scandium monosilicide (001) (space group Cmcm), axes: 4.0 × 9.9 × 3.7 Å | rev-vdW-DF2 (remark: not checked against measurements) | work function: 3.89 eV
pair of bare Cu(111) and, as its reference, amorphous SiO2 with 4.1 OH/nm², initial uptake of bis(cyclopentadienyl)cobalt after the inhibitor (dimethylamino)trimethylsilane (100 Pa; a layer with a one-molecule gap in each cell wherever it stays), precursor pressure at the surface 10 Pa | transition-state theory on optB88-vdW//r2SCAN+rVV10 (no better than guessing on published processes) (remark: r2SCAN+rVV10 missed its lab check on sticking probabilities; first steps on ideal surfaces, not a film's selectivity; one patch of a glass that a learned potential made; the slab has a lower form; this approach missed its lab check on selectivity; uptake on Cu(111) may be too high; uptake on SiO2 may be too high) | log10 of the uptake rate on Cu(111) over that on SiO2 (150 °C): 7.8 | log10 of the uptake rate on Cu(111) over that on SiO2 (250 °C): 6.3
aqueous cleavage of the Si-H bond of Si-H on the dimer of a nine-atom cage cut from Si(100) and capped with H (a cluster model of silicon) by F⁻, extra explicit waters: 3, etchant: 1 M, mechanism: associative | LC-ωPBE-D3(BJ)/SMD//B3LYP-D4 (remark: this method missed its lab check) | Gibbs energy of the reactant complex relative to the separated reactants (25 °C): 31.2 kJ/mol | Gibbs energy of the first transition state relative to the separated reactants (Si-O forms and 2 H transfers, 25 °C): 110.1 kJ/mol | Gibbs energy of the first intermediate relative to the separated reactants (adduct, 25 °C): 111.0 kJ/mol | Gibbs energy of the second transition state relative to the separated reactants (Si-F forms, Si-O breaks and 3 H transfers, 25 °C): 166.4 kJ/mol | Gibbs energy of the second intermediate relative to the separated reactants (adduct, 25 °C): 61.8 kJ/mol | Gibbs energy of the third transition state relative to the separated reactants (Si-H breaks and H transfer, 25 °C): 146.9 kJ/mol
gaseous SeCl(NHMe), name: chloro(methylamido)selenium | CCSD(T)//ωB97X-D3(BJ) (remark: not checked against measurements) | vertical ionization energy: 8.96 eV | adiabatic ionization energy: 8.49 eV | adiabatic electron affinity (the anion is in loosely held pieces): 1.84 eV | anion vertical detachment energy (the anion is in loosely held pieces): 4.13 eV
dititanium nitride (space group P42/mnm), neutral Ti-site vacancy (V_Ti) | RPBE on r2SCAN geometries (remark: not checked against measurements) | formation energy (against bulk Ti): 3.46 eV
AlN(0001) with NH2 on three of every four top Al atoms and NH3 on the fourth, with adsorbed N2O, molecularly adsorbed at 1.00 per nm² | ωB97M-V//r2SCAN+rVV10 (remark: not checked against measurements; the slab has an unscreened polarization field) | adsorption energy (negative if bound): -0.22 eV
surface reaction AlHI2_ads → AlHI_ads + I_ads on NiAl(110), Al/Ni termination | harmonic transition-state theory on rev-vdW-DF2 (remark: this method missed its lab check on barriers) | log10 of the forward rate constant in s⁻¹ (200 °C): 11.3 | log10 of the forward rate constant in s⁻¹ (300 °C): 11.5 | log10 of the forward rate constant in s⁻¹ (400 °C): 11.6 | log10 of the backward rate constant in s⁻¹ (300 °C, per site at unit coverages): 10.8 | log10 of the reaction probability per collision from the gas (300 °C): 0.0
amorphous In-Ga oxide (In:Ga = 1:1), In atom (bonded to 5 O; 3.77 Å from the defect) at an O vacancy holding one H (charge +1; as H on metal; the missing O was bonded to 4 In; nearest metals In at 2.2 Å, In at 2.3 Å, In at 2.4 Å, In at 2.5 Å and In at 3.7 Å) | r²SCAN (remark: not checked against measurements; a learned potential made the glass; without the cell's charged background, about 0.2 eV higher per unit of positive charge; with the core hole its sign may differ) | initial-state In 1s binding-energy shift (relative to its element's mean in the defect-free film): 0.36 eV | initial-state In 1s binding-energy shift (relative to the same atom without the defect): 0.12 eV
freestanding 9-cation-layer (010) slab cleaved from bulk C2/m β-Ga2O3, indexed with a = 12.2 Å, b = 3.0 Å, c = 5.8 Å, no adsorbates | r2SCAN+rVV10 (remark: not checked against measurements) | mean bond length of O bound to 2 cations (at the surface): 1.78 Å | mean Bader charge of O bound to 2 cations (at the surface): -1.23 e | mean bond length of O bound to 3 cations (at the surface): 1.93 Å | mean Bader charge of O bound to 3 cations (at the surface): -1.26 e
breakdown of surface-bound Al(N(CH3)2)(CH3)2 into Al(CH3)2 and N(CH3)2 adsorbates on the aluminum-terminated (110) face of γ-phase TiAl | harmonic transition-state theory on RPBE//rev-vdW-DF2 (remark: further bonds break past the saddle) | log10 of the forward rate constant in s⁻¹ (200 °C): 7.5 | log10 of the forward rate constant in s⁻¹ (300 °C): 8.6 | log10 of the forward rate constant in s⁻¹ (400 °C): 9.3 | log10 of the backward rate constant in s⁻¹ (300 °C, per site at unit coverages): 9.1 | log10 of the reaction probability per collision from the gas (300 °C): -6.4
the gas-phase dissociative electron attachment e⁻ + SnCl2(OH2) → SnCl(OH2) + Cl⁻ | CCSD(T)//ωB97X-D3(BJ) (remark: not checked against measurements) | thermochemical threshold energy at 0 K: 0.63 eV
sublimation 1/2 Ga2(NEt2)2(tBu)2H2(s) → GaC8H20N(g), molecular solid crystallizing in P21/c, primitive cell containing 2 formula units | PBE0-D4//rev-vdW-DF2 (remark: the same calculation in rev-vdW-DF2 missed its lab check on differences between like compounds) | static sublimation energy (no vibrations): 149.2 kJ/mol | sublimation enthalpy at 298 K (estimated as the static energy minus 2RT): 144.2 kJ/mol